Computed values

A Cl atom (bonded to Al; accepting an H bond from O) of intact adsorbed AlMe2Cl on AlN(10-10) with one OH on each surface Al atom and one H on each surface N atom (adsorption density 1.08 nm⁻²) was studied in r²SCAN+rVV10 (remark: the surface is metastable, as it has a lower form), where its bond length d(Cl-Al) equals 2.22 angstrom, its accepted H-bond length (H···acceptor, O donor) equals 2.30 angstrom and its height along the surface normal, measured from the adsorbate-free slab's topmost heavy atom equals 1.4 angstrom.